First-principles data

* a free-standing (011) film of 6 cation layers cut from polar orthorhombic (Pca21) HfO2, polar axis c, 1×2 cell, with 1 × (O²⁻ added on the positive face and O²⁻ taken off on the negative face) per 74 Å² cell: r2SCAN+rVV10 (remark: not checked against measurements) mean bond length in cation layer 1 (counted from the polarization's positive face) 2.060 Å, mean bond length in cation layer 2 (counted from the polarization's positive face) 2.136 Å, mean bond length in cation layer 3 (counted from the polarization's positive face) 2.147 Å, mean bond length in cation layer 4 (counted from the polarization's positive face) 2.144 Å, mean bond length in cation layer 5 (counted from the polarization's positive face) 2.130 Å, mean bond length in cation layer 6 (counted from the polarization's positive face) 2.059 Å
* free-standing ZrO₂ slab (parent phase: monoclinic P21/c, orientation: (011), cation layers: 12), bare: r2SCAN+rVV10 (remark: not checked against measurements) mean bond length in cation layer 1 (counted from the surface, mean of both faces) 2.078 Å, mean bond length in cation layer 2 (counted from the surface, mean of both faces) 2.138 Å, mean bond length in cation layer 3 (counted from the surface, mean of both faces) 2.141 Å, mean bond length in cation layer 4 (counted from the surface, mean of both faces) 2.145 Å, mean bond length in cation layer 5 (counted from the surface, mean of both faces) 2.143 Å, mean bond length in cation layer 6 (counted from the surface, mean of both faces) 2.143 Å
* a free-standing (010) film of 6 cation layers cut from monoclinic (P21/c) Hf0.5Zr0.5O2, Hf and Zr in alternate planes, with 2 × (O replaced by NH) on each face per 27 Å² cell: r2SCAN+rVV10 (remark: not checked against measurements) mean bond length in cation layer 1 (counted from the surface, mean of both faces) 2.116 Å, mean bond length in cation layer 2 (counted from the surface, mean of both faces) 2.151 Å, mean bond length in cation layer 3 (counted from the surface, mean of both faces) 2.129 Å